Simulation summary

formula & space group & system & theory & remark & result \\
\hline
amorphous InGaZnO4 (cooled at 270 K/ps) & - & O atom (bonded to 2 In and 1 Ga; 3.39 Å from the defect) at interstitial H (charge -1; as a hydroxyl; nearest metals Ga at 2.3 Å, Ga at 2.6 Å, In at 2.9 Å, Ga at 2.9 Å and Zn at 3.0 Å) & HSE06 on r²SCAN geometries & such values missed their lab check; a learned potential made the glass; metals trap two of the electrons, and in HSE06 such forms are almost never as stable as charge +1; includes a lasting rearrangement of the glass & ¹⁷O quadrupolar coupling constant C_Q 6.02 MHz \\
alpha-quartz SiO$_{2}$ & P3$_{2}$21 & $\mathrm{K_{i}}$, at the chemical-potential limit giving the lowest formation energy, Δμ(K) = -1.09 eV (elemental reference) & r²SCAN with HSE06 band edges & a lower state may be missing; not checked against measurements & E$_{f}$(q = +1, E$_{F}$ = E$_{VBM}$) -2.88 eV; defect formation energy with E$_{F}$ halfway between the VBM and CBM 1.02 eV \\